DFT results

GGA-PBEsol predicts that Bi4InBa [F-43m, cubic] (remark: doubtful) has an electronic DOS in a window of about ±0.4 eV centered on the Fermi energy of 0.552 states/eV per atom.
HISS predicts that V3P [Pm-3n, cubic] has an electronic DOS in a window of about ±0.4 eV centered on the Fermi energy of 0.302 states/eV per atom.
GGA-PBEsol gives a neutral Zn vacancy (site 2 of 2) in Pt12AgZn3 [P4/mmm] (32-atom cell) an electronic DOS in a window of about ±0.4 eV centered on the Fermi energy of 0.788 states/eV per atom.
r2SCAN meta-GGA gives a Pd atom occupying a Pt lattice site (site 4 of 4) in Pt8Co7Fe [C2/m, monoclinic] (1 of 24 replaced) an electronic DOS in a window of about ±0.4 eV centered on the Fermi energy of 0.759 states/eV per atom, a spin polarization near the Fermi level of -58.24 %, a net μ_spin per cell of 61.06 μ_B and a highest spin moment of any atom of 3.287 μ_B.
optPBE-vdW predicts that a Hf atom occupying a Ta lattice site (next to 5 Pd and 9 Ta) in Pd2Ta5 [I4/mmm, tetragonal] (1 of 25 replaced) has an electronic DOS in a window of about ±0.4 eV centered on the Fermi energy of 0.881 states/eV per atom.
DFT-LDA predicts that a N atom occupying a B lattice site in Ir4Sc2Mg2B [I4/mmm, tetragonal] (1 of 4 replaced) has an electronic DOS in a window of about ±0.4 eV centered on the Fermi energy of 0.266 states/eV per atom.
r2SCAN+D3(BJ) predicts that a neutral Al-site vacancy in AlInMg [I4mm, tetragonal] (simulation box of 27 atoms) has an electronic DOS in a window of about ±0.4 eV centered on the Fermi energy of 0.399 states/eV per atom.
HSE12s predicts that a neutral Zr-site vacancy in Zr2N [P-3m1, trigonal] (simulation box of 27 atoms) has an electronic DOS in a window of about ±0.4 eV centered on the Fermi energy of 0.572 states/eV per atom.
v2-sregTM predicts that a neutral Nb-site vacancy in RuNb3 [Pm-3n, cubic] (simulation box of 32 atoms) has an electronic DOS in a window of about ±0.4 eV centered on the Fermi energy of 0.847 states/eV per atom.
r2SCAN meta-GGA gives a neutral Ag antisite on the Ti site in AlAgRuTi [I-4m2, tetragonal] (simulation box of 36 atoms) an electronic DOS in a window of about ±0.4 eV centered on the Fermi energy of 0.461 states/eV per atom.
DFT-LDA gives a K atom occupying a Ca lattice site in Cu2CaO3 [Pmmn, orthorhombic] (1 of 8 replaced) an electronic DOS in a window of about ±0.4 eV centered on the Fermi energy of 0.271 states/eV per atom.
r2SCAN+rVV10 gives a Cu atom occupying a Ge lattice site in Fe13Ge3 [Pm-3m, cubic] (1 of 6 replaced) an electronic DOS in a window of about ±0.4 eV centered on the Fermi energy of 0.616 states/eV per atom, a spin polarization near the Fermi level of -42.01 %, a net μ_spin per cell of 67 μ_B and a highest spin moment of any atom of 2.845 μ_B.
r2SCAN meta-GGA predicts that a Ta atom occupying a Zr lattice site in Nb2ZrCN2 [P-3m1, trigonal] (1 of 4 replaced) has an electronic DOS in a window of about ±0.4 eV centered on the Fermi energy of 0.395 states/eV per atom.
HSE12 predicts that a neutral Nb vacancy in Rb2NbCl6 [Fm-3m] (36-atom cell) (remark: doubtful: the run may have ended in a false, metastable or unconverged electronic or spin state) has an electronic DOS in a window of about ±0.4 eV centered on the Fermi energy of 0.347 states/eV per atom.
DFT-LDA predicts that Zn substituting for Fe (site 2 of 3) in Fe6Co3PtNi2 [P4/mmm] (16.7% Zn) has an electronic DOS in a window of about ±0.4 eV centered on the Fermi energy of 1.103 states/eV per atom, a spin polarization near the Fermi level of -63.03 %, a net μ_spin per cell of 19.68 μ_B and a highest spin moment of any atom of 2.736 μ_B.
r2SCAN meta-GGA gives a Pd atom occupying a Pt lattice site (site 2 of 4) in Pt7HfCa2P3 [F222, orthorhombic] (1 of 14 replaced) an electronic DOS in a window of about ±0.4 eV centered on the Fermi energy of 0.313 states/eV per atom.
HSE06 hybrid DFT gives a neutral As antisite on the Cu site (4-fold site) in Cu3MgBa2As4 [P-4m2, tetragonal] (simulation box of 30 atoms) an electronic DOS in a window of about ±0.4 eV centered on the Fermi energy of 0.183 states/eV per atom.
GGA-PBEsol predicts that Sr3Ag2Ga7 [C2/m] has an electronic DOS in a window of about ±0.4 eV centered on the Fermi energy of 0.382 states/eV per atom.
DFT-LDA gives a Ta atom occupying a Pd lattice site in CsCl-type AlPd (1 of 16 replaced) an electronic DOS in a window of about ±0.4 eV centered on the Fermi energy of 0.365 states/eV per atom.
GGA-PBEsol predicts that a Sn atom occupying a Zr lattice site in AlZrSr2O6 [Fm-3m, cubic] (1 of 4 replaced) has an electronic DOS in a window of about ±0.4 eV centered on the Fermi energy of 0.490 states/eV per atom.
r2SCAN meta-GGA predicts that a neutral La-site vacancy (next to 3 Sb and 3 Te) in BiLa6Sb3Te2 [P-1, triclinic] (simulation box of 36 atoms) has an electronic DOS in a window of about ±0.4 eV centered on the Fermi energy of 0.287 states/eV per atom.
r2SCAN meta-GGA gives a Re atom occupying a Pd lattice site in MoSi2-type PdTi2 [I4/mmm, tetragonal] (1 of 9 replaced) an electronic DOS in a window of about ±0.4 eV centered on the Fermi energy of 0.707 states/eV per atom.
AM05 predicts that a Ti atom occupying a Ni lattice site in L12 SnNi3 [Pm-3m, cubic] (1 of 24 replaced) has an electronic DOS in a window of about ±0.4 eV centered on the Fermi energy of 0.683 states/eV per atom.
GGA-PBEsol predicts that a neutral Mg vacancy in Ca2Mg3Ga [R-3m] (24-atom cell) has an electronic DOS in a window of about ±0.4 eV centered on the Fermi energy of 0.647 states/eV per atom.
r2SCAN meta-GGA predicts that a neutral Al-site vacancy (next to 6 Al and 6 Ti) in r-Al2Ti (simulation box of 24 atoms) has an electronic DOS in a window of about ±0.4 eV centered on the Fermi energy of 0.474 states/eV per atom.
GGA-PBEsol predicts that Mo substituting for Ti in Ti2ZnN [P63/mmc] (1 in 16) has an electronic DOS in a window of about ±0.4 eV centered on the Fermi energy of 0.536 states/eV per atom.
HSE06 hybrid DFT gives a neutral Mo vacancy in NbMoSi [Pnma] (24-atom cell) an electronic DOS in a window of about ±0.4 eV centered on the Fermi energy of 0.437 states/eV per atom.
DFT-LDA gives Al5PtTi [P4/mmm, tetragonal] an electronic DOS in a window of about ±0.4 eV centered on the Fermi energy of 0.513 states/eV per atom.
BEEF-vdW gives a neutral Zn antisite on the Pd site (site 2 of 4) in ZnPd9Ta2 [P4/mmm, tetragonal] (simulation box of 24 atoms) an electronic DOS in a window of about ±0.4 eV centered on the Fermi energy of 0.574 states/eV per atom.
vdW-DF-cx predicts that Al5Ir [I4/mcm, tetragonal] has an electronic DOS in a window of about ±0.4 eV centered on the Fermi energy of 0.314 states/eV per atom.
r2SCAN+D3(BJ) predicts that Re3Ta3S11Cl [P1, triclinic] (dopants on nearby sites) (remark: doubtful: the average over energy may be far from the value at the Fermi level itself, and can even change the other way) has an electronic DOS in a window of about ±0.4 eV centered on the Fermi energy of 0.242 states/eV per atom.
GGA-PBEsol predicts that a Fe atom occupying a Cr lattice site in InAu6Cr [P4/mmm, tetragonal] (1 of 4 replaced) (remark: not the ground state) has an electronic DOS in a window of about ±0.4 eV centered on the Fermi energy of 0.483 states/eV per atom, a spin polarization near the Fermi level of -11.28 %, a net μ_spin per cell of 14.99 μ_B and a highest spin moment of any atom of 3.717 μ_B.